When the removal of one surface atom as SrBr2(g) on tetragonal SrTiO3(001) with SrO termination, initially bare, after uptake of 5.0 HBr/nm² (periodic surface cell, 1.21 nm² in area) is calculated with rev-vdW-DF2//r2SCAN+rVV10 (remark: not checked against measurements; a rebuilt layer, which a real surface needn't reach; an upper bound), the removal energy (at the easiest site found, with any ligands taken from the surface) is 3.44 eV.
We ran HSE06//r2SCAN+rVV10 on the removal of one surface atom as GeCl(g) on Ge(110):H, one H on each top Ge atom, after substituting Cl for 8.8 H per nm² (periodic surface cell, 1.36 nm² in area) (remark: not checked against measurements; an upper bound; its electronic state is in doubt) and found that its removal energy (at the easiest site found, with any ligands taken from the surface) is 3.26 eV.
When the removal of one surface atom as SiHCl2(g) on Si(111) bearing one H per top Si atom, following adsorption of 1.7 HCl per nm² (periodic surface cell, 1.15 nm² in area) is calculated with r2SCAN+rVV10 (remark: not checked against measurements; a rebuilt layer, which a real surface needn't reach; an upper bound), the removal energy (at the easiest site found, with any ligands taken from the surface) is 2.99 eV.